According to HSE06 ΔSCF on r2SCAN+rVV10 geometries, a surface Ti atom (bonded to 5 O, and to S of the adsorbate; 0.8 Å below the adsorbate-free surface's top heavy atom) beside intact adsorbed thiophene on clean anatase TiO2(101) (surface coverage 0.86 nm⁻²) (remark: its lab check passed, but had no case like this; its calibration, in a metal, may not carry over; less sure, as electrons probably drifted into a level that the hole pulls down; less sure for a transition metal in a compound) has a Ti 2p3/2 core ionization energy (relative to the vacuum level of the surface with no adsorbate, calibrated using one experimental peak) of 463.51 eV.

At the PBEsol ΔSCF on r2SCAN+rVV10 geometries level, a surface Ti atom (bonded to 5 N and H; 0.1 Å below the adsorbate-free surface's top heavy atom) beside the adsorbed product of the step Si2H6 → SiH3* + SiH3* on bare TiN(100) surface (surface coverage 0.86 nm⁻²) (remark: its lab check passed, but had no case like this; its calibration, in a metal, may not carry over; the product may have lower forms) shows a Ti 2p3/2 core-level binding energy (CLBE, Fermi-level reference, aligned to one measured peak) of 454.70 eV.